Crystal, Space group, System, Method, Remark, Result
orthorhombic FeSr2BaO5(010) surface, "Immm, no. 71", 5.8 Å film, DFT-r2SCAN, -, E_vac − E_CBM 4.5 eV
TiTa2Si2, P4/mbm, "(100) surface, 6.6 Å film", DFT-HSE06, -, calculated VBM–CBM gap 0.0 eV
orthorhombic ordered LaAs0.8Sb0.2, "Immm, no. 71", "neutral missing As atom (site 2 of 2), 50-atom cell, from the pure elements", SevenNet-0 (machine-learned potential), -, defect formation enthalpy ΔH_f 2.9 eV
monoclinic ordered CdS0.6Se0.4, "Cm, no. 8", "P dopant on a S site (site 1 of 2), 1 in 9", DFT (LDA), doubtful, total magnetization of the cell 0.174 μB; maximum local spin moment 0.053 μB
trigonal Cu2SrSe2(11-20) surface, "P-3m1, no. 164", 6.2 Å film, N12, -, ionisation energy 3.5 eV
monoclinic ordered In0.5Ga0.25Al0.25Sb, "Pm, no. 6", "neutral missing In atom (site 3 of 4), 32-atom cell, from the pure elements", DFT-HSE06, doubtful: it includes the strain energy of another functional's geometry, defect formation enthalpy ΔH_f 3.1 eV
VInO3, R3c, -, HSEsol, -, maximum local spin moment 1.867 μB
tetragonal ordered Ga0.2Al0.8N(100) surface, "I-4, no. 82", 10.4 Å film, DFT-r2SCAN, -, calculated VBM–CBM gap 1.1 eV
tetragonal AuSc5Mg4, "P4/mmm, no. 123", "neutral missing Mg atom (8-fold site), 40-atom cell", HSE03, -, N(E) within ~0.4 eV of E_F 0.814 states/eV per atom
orthorhombic GaF3, "Cmcm, no. 63", "neutral missing F atom (site 2 of 4), 24-atom cell, Ga-rich", OFR2, doubtful: it includes the strain energy of another functional's geometry, defect formation enthalpy ΔH_f 1.9 eV
orthorhombic MgHOF, "Pnma, no. 62", "Se dopant on an O site, 1 in 8", SCAN, doubtful: it includes the strain energy of another functional's geometry, substitutional energy 5.5 eV
tetragonal Hf3Ge2, "P4/mbm, no. 127", "Co dopant on a Hf site (4-fold site), 1 in 18", BEEF-vdW, doubtful: it includes the strain energy of another functional's geometry, substitutional energy 1.6 eV